{"formula": "monoclinic Zr2NbCN", "sg": "C2, monoclinic", "xc": "DFT-PBEsol", "DOS within ~0.2 eV of EF [states/eV per atom]": 0.365}
{"formula": "trigonal ZrCo2P2 (zirconium cobalt phosphide)", "sg": "P-3m1, trigonal", "case": "pressurized to 4.5 GPa", "xc": "DFT (LDA)", "DOS within ~0.2 eV of EF [states/eV per atom]": 0.794}
{"formula": "tetragonal CsF2 (cesium fluoride)", "sg": "I4/mmm, tetragonal", "case": "applied [110]–[001] shear of +1.8%", "xc": "mBEEF", "DOS within ~0.2 eV of EF [states/eV per atom]": 0.624, "average electron speed at the Fermi level [10⁵ m/s]": 3.729}
{"formula": "O3-LiMoO2", "case": "pressurized to 4 GPa", "xc": "revTPSS", "DOS within ~0.2 eV of EF [states/eV per atom]": 0.242, "average electron speed at the Fermi level [10⁵ m/s]": 6.543}
{"formula": "rhombohedral Zr2InN (zirconium indium nitride)", "sg": "R-3m, rhombohedral", "xc": "PBEsol+SOC", "DOS within ~0.2 eV of EF [states/eV per atom]": 0.449}
{"formula": "tetragonal SrCd2Ge2 (strontium cadmium germanide)", "sg": "I4/mmm, tetragonal", "xc": "DFT (LDA)", "DOS within ~0.2 eV of EF [states/eV per atom]": 0.393}
{"formula": "WPd3", "sg": "I4/mmm", "xc": "DFT-HSE06", "DOS within ~0.2 eV of EF [states/eV per atom]": 0.490, "average electron speed at the Fermi level [10⁵ m/s]": 5.319}
{"formula": "tetragonal VNi2Si3 (vanadium nickel silicide)", "sg": "P-4m2, tetragonal", "xc": "HISS", "DOS within ~0.2 eV of EF [states/eV per atom]": 0.354}
{"formula": "hexagonal intermetallic Ti3Ir2PtAl3", "sg": "P-62m, hexagonal", "xc": "DFT-r2SCAN", "DOS within ~0.2 eV of EF [states/eV per atom]": 0.260}
{"formula": "monoclinic intermetallic NbNi", "sg": "P2_1/m, monoclinic", "xc": "DFT-r2SCAN", "DOS within ~0.2 eV of EF [states/eV per atom]": 1.037, "average electron speed at the Fermi level [10⁵ m/s]": 3.177, "G_VRH [GPa]": 68.89, "Hill-averaged Young's modulus [GPa]": 185.7, "Hill-averaged Poisson ratio": 0.348, "aggregate compressional wave velocity VP [km/s]": 5.749, "observed": "NbNi (amorphous): Young's modulus 132 GPa (298 K)"}
{"formula": "cubic intermetallic HfTiMoZn", "sg": "F-43m, cubic", "xc": "AM05", "DOS within ~0.2 eV of EF [states/eV per atom]": 0.958, "average electron speed at the Fermi level [10⁵ m/s]": 3.073}
{"formula": "orthorhombic intermetallic Ba2Ir2Zn", "sg": "Immm, orthorhombic", "xc": "r2SCAN+D3(BJ)-ATM", "DOS within ~0.2 eV of EF [states/eV per atom]": 0.682}